Simulation summary

Calculations on amorphous P15S72Se13 with r²SCAN with HSE06's shift (remark: a learned potential made the glass; this method failed a lab check: Tauc gap, between like materials) yield a calculated Tauc gap of 2.20 eV.
With r²SCAN, we obtain for amorphous Hf0.84Lu0.16O1.92 (remark: a learned potential made the glass) a static relative permittivity of 17.2.
With r²SCAN, we obtain for amorphous C40H40Si20 at 2.395 g/cm³ (remark: a learned potential made the glass) a static relative permittivity of 7.08.
Calculations on amorphous Si56B38Ca6 oxide with r²SCAN with HSE06's shift (remark: a learned potential made the glass) yield a calculated Tauc gap of 7.68 eV and a RI at 633 nm of 1.470.
Calculations on amorphous silicon aluminum calcium oxynitride (Si0.68Al0.19Ca0.13O0.887N0.592) with r²SCAN with HSE06's shift (remark: a learned potential made the glass) yield a calculated Tauc gap of 5.15 eV and a RI at 633 nm of 1.745.
Calculations on amorphous Si72B22Ca6 oxynitride with 67% N with r²SCAN (remark: a learned potential made the glass) yield a static relative permittivity of 6.68.
With r²SCAN with HSE06's shift, we obtain for amorphous Si3N2H5 (density 1.970 g/cm³) (remark: a learned potential made the glass; this method failed a lab check: refractive index) a RI at 633 nm of 1.966.
Calculations on amorphous As-Se (50 at.% Se, balance As) with r²SCAN (remark: a learned potential made the glass) yield a static relative permittivity of 12.0.
With r²SCAN, we obtain for amorphous Pb0.5Te0.5O1.5 (remark: a learned potential made the glass) a static relative permittivity of 19.8.
With r²SCAN with HSE06's shift, we obtain for amorphous silicon aluminum yttrium oxynitride (Si0.53Al0.34Y0.13O0.883N0.588) (remark: a learned potential made the glass) a calculated Tauc gap of 4.88 eV and a RI at 633 nm of 1.841.
Calculations on amorphous La50Zr31Hf19 oxynitride with 12% N with r²SCAN (remark: a learned potential made the glass) yield a static relative permittivity of 24.6.
Calculations on amorphous Si0.62P0.17B0.16Y0.05O1.98 with r²SCAN+rVV10 (remark: a learned potential made the glass) yield a mass density ρ_m of 2.370 g/cc, an elastic modulus of 57.8 GPa, a mean cationic coordination number ⟨CN⟩ of 3.95, an average bond length d_avg of 1.619 Å and a per-atom formation energy of -2.82 eV/atom.
With r²SCAN, we obtain for amorphous Zr34Al25Cu22Hf19 (remark: a learned potential made the glass) a mass density ρ_m of 7.614 g/cc, an average number of nearest neighbors per atom of 12.2, an average bond length d_avg of 2.970 Å and a per-atom formation energy of -0.180 eV/atom.
Calculations on amorphous Ga0.42Si0.3W0.2In0.08O1.95 with r²SCAN with HSE06's shift (remark: a learned potential made the glass) yield a calculated Tauc gap of 4.53 eV and a RI at 633 nm of 1.722.
With r²SCAN with HSE06's shift, we obtain for amorphous Zr56Ti33Bi11 oxide (remark: a learned potential made the glass) a calculated Tauc gap of 4.16 eV and a RI at 633 nm of 2.283.
With r²SCAN, we obtain for amorphous Si0.58Al0.24B0.18O1.79 (remark: a learned potential made the glass) a static relative permittivity of 4.23.
With r²SCAN, we obtain for amorphous silicon aluminum yttrium oxynitride (Si0.5Al0.34Y0.16O1.384N0.244) (remark: a learned potential made the glass) a static relative permittivity of 8.21.
With r²SCAN+rVV10, we obtain for amorphous La0.5Ti0.31Ta0.19O1.85 (remark: a learned potential made the glass) a mass density ρ_m of 6.178 g/cc, an elastic modulus of 96.6 GPa, a mean cationic coordination number ⟨CN⟩ of 6.65, an average bond length d_avg of 2.279 Å and a per-atom formation energy of -3.55 eV/atom.
With r²SCAN with HSE06's shift, we obtain for amorphous Sb43Se57 (remark: a learned potential made the glass; this method failed a lab check: Tauc gap, between like materials) a calculated Tauc gap of 1.16 eV.
With r²SCAN with HSE06's shift, we obtain for amorphous Ta0.56Hf0.27La0.12Ge0.05O2.22 (remark: a learned potential made the glass) a calculated Tauc gap of 4.84 eV and a RI at 633 nm of 2.070.
Calculations on amorphous silicon lanthanum oxynitride (Si0.72La0.28O1.471N0.26) with r²SCAN (remark: a learned potential made the glass) yield a static relative permittivity of 9.94.
With r²SCAN+rVV10, we obtain for amorphous Ta0.5Bi0.35Ti0.15O2.07 (remark: a learned potential made the glass) a mass density ρ_m of 7.854 g/cc, an elastic modulus of 81.3 GPa, a mean cationic coordination number ⟨CN⟩ of 5.80, an average bond length d_avg of 2.095 Å and a per-atom formation energy of -2.62 eV/atom.
Calculations on amorphous Co85Ta8Nb7 with r²SCAN (remark: a learned potential made the glass) yield a mass density ρ_m of 9.908 g/cc, an average number of nearest neighbors per atom of 12.6, an average bond length d_avg of 2.577 Å and a per-atom formation energy of 0.0779 eV/atom.
With r²SCAN+rVV10, we obtain for amorphous In0.6Ga0.26Al0.14Ox (remark: a learned potential made the glass) a mass density ρ_m of 6.024 g/cc, an elastic modulus of 110 GPa, a mean cationic coordination number ⟨CN⟩ of 5.22, an average bond length d_avg of 2.052 Å and a per-atom formation energy of -2.03 eV/atom.